Calculated properties

[rev-vdW-DF2] the reaction Ta(CH3OH)(CH3O)4(NH2)* → Ta(CH3O)4(NH2)* + CH3OH* on N-terminated ε-TaN(10-11): length of the breaking Ta-O bond in the transition state = 2.73 Å, imaginary frequency of the transition state (magnitude, rigid slab) = 70 cm-1, Bader charge on the adsorbate in the transition state (net) = -0.70 e, zero-point vibrational energy correction to the forward reaction barrier = -0.03 eV